{"compound": "WSi2", "space_group": "I4/mmm", "system": "Ag impurity, chemical potentials bounded by the elemental phases or spontaneous vacancy formation, competing compounds not considered", "method": "RPBE on r2SCAN geometries", "remark": "the same calculation in r2SCAN missed its lab check; may not be converged with the cell's size; this route is in doubt", "activation energy for W-vacancy-mediated diffusion at equilibrium under W-rich conditions, referenced to the most stable site [eV]": 10.68, "W-rich equilibrium activation enthalpy of diffusion via V_Si, with its most stable site as the zero of energy [eV]": 2.19, "Si-rich equilibrium activation enthalpy of diffusion via V_W, with its most stable site as the zero of energy [eV]": 8.40, "activation energy for Si-vacancy-mediated diffusion at equilibrium under Si-rich conditions, referenced to the most stable site [eV]": 2.64}
{"compound": "WC", "space_group": "P-6m2", "system": "Li impurity, chemical potentials bounded by the elemental phases or spontaneous vacancy formation, competing compounds not considered", "method": "r2SCAN", "remark": "this method missed its lab check", "activation energy for W-vacancy-mediated diffusion at equilibrium under W-rich conditions, referenced to the most stable site [eV]": 10.55, "C-rich equilibrium activation enthalpy of diffusion via V_W, with its most stable site as the zero of energy [eV]": 9.62}
{"compound": "W2C", "space_group": "P-31m", "system": "Co impurity, chemical potentials bounded by the elemental phases or spontaneous vacancy formation, competing compounds not considered", "method": "optB86b-vdW on r2SCAN geometries", "remark": "the same calculation in r2SCAN missed its lab check; this route is in doubt", "activation energy for W-vacancy-mediated diffusion at equilibrium under W-rich conditions, referenced to the most stable site [eV]": 4.07, "C-rich equilibrium activation enthalpy of diffusion via V_W, with its most stable site as the zero of energy [eV]": 3.99}